Computed values

compound, symmetry, theory, compression modulus [GPa]
TiWB₂, "Pmc2₁, no. 26", DFT (PBEsol), 297